Computed values

MgLa2Al in #225, (110) surface plane, 8.1-Å-thick slab
functional: DFT-HSE06
remark: doubtful: it includes the strain energy of another functional's geometry
surface formation energy: 0.9 J/m2

CsGaH4 in #62, (100) surface plane, 14.8-Å-thick slab
functional: DFT-r2SCAN
remark: doubtful: the cells may differ in a second way, such as a distortion that only some of them made, so their differences needn't come from the stated change
surface formation energy: 0.2 J/m2

MgSc2O in #160, (11-20) surface plane, 9.6-Å-thick slab
functional: DFT-PBEsol
surface formation energy: 1.2 J/m2

Pt2Cu in Cmcm, (001) surface, 5.8 Å film
functional: PET-OMat-S (machine-learned potential)
surface formation energy: 1.9 J/m2

tetragonal molybdenum digermanide, (100) surface plane, 4.9-Å-thick slab
functional: DFT-HSE06
remark: doubtful: it includes the strain energy of another functional's geometry
surface formation energy: 2.0 J/m2

Au2Ag7Ga2 in C2/m, (110) surface, 9.3 Å film
functional: DFT (LDA)
remark: doubtful: it includes the strain energy of another functional's geometry
surface formation energy: 1.3 J/m2

WGeAs in #12, (100) surface plane, 12.0-Å-thick slab
functional: HISS+SOC
remark: doubtful: it includes the strain energy of another functional's geometry
surface formation energy: 1.9 J/m2

LaNb2Al4 in #139, (100) surface plane, 7.0-Å-thick slab
functional: DFT-r2SCAN
surface formation energy: 1.6 J/m2